## ZrSnTe4 (space group P2/m)
PBE+D3(BJ) results
formation enthalpy: -0.46 eV/atom

## GaO3Sc (space group R3c)
SevenNet-l3i5 (machine-learned potential) results
formation enthalpy: -2.65 eV/atom

## GaGe2ScTe5 (space group P3m1)
rev-vdW-DF2 results
formation enthalpy: -0.42 eV/atom

## CGe2Sn (space group P-6m2)
AM05 results
formation enthalpy: 0.49 eV/atom